DFT results

When CrVO5 (space group Cm) is calculated with r2SCAN+U, the ΔH_f is -2.01 eV/atom. When V3Zn2Al7 (space group P4/mmm) is calculated with r²SCAN, the ΔH_f is -0.28 eV/atom. We ran r²SCAN on V3AsN (space group Cmcm) and found that its ΔH_f is -0.86 eV/atom. We ran r²SCAN on Zn2ZrTiN4 (space group Pm) and found that its ΔH_f is -1.05 eV/atom.